DFT results

When PtPd3Ni2Si3 in Amm2 ((001) in-plane biaxial strain of +1.5%) is calculated with r2SCAN, the maximum distance from Pd to its first-shell neighbors is 2.925 Å and the strain perpendicular to the (001) plane is -1.776 %. We ran PBEsol on CeFe2Zn3 in P6/mmm (remark: doubtful) and found that its E_f is -0.07 eV/atom. We ran r2SCAN on HfZr2Hg3 in I4/mmm and found that its ρ is 12.54 g cm⁻³, its mean nearest-neighbor separation is 3.009 Å, its lattice parameter a is 4.928 Å, its length of lattice vector c is 20.99 Å and its ⟨dNN⟩ (Hg site, 8-fold coordination) is 3.022 Å. When LuSeCl in Pmmn is calculated with HSE06+D3, the calculated minimum direct band gap is 3.248 eV. We ran PBEsol on YAlCO in R-3m (remark: doubtful) and found that its static dielectric constant is 23.1. We ran r2SCAN on CuGeSiP3 in Cm ((100) in-plane biaxial strain of -1.5%) and found that its calculated VBM–CBM gap is 0.00 eV. We ran LDA on InGaSe2 in P4/mmm and found that its calculated VBM–CBM gap is 0.00 eV. When Ba4Mo2SO7 in C2/m is calculated with PBEsol+DMFT, the maximum PM-phase persistent d-shell moment is 0.920 μB, the max. d-shell μ_inst is 1.902 μB and the m*/m_band is 2.083.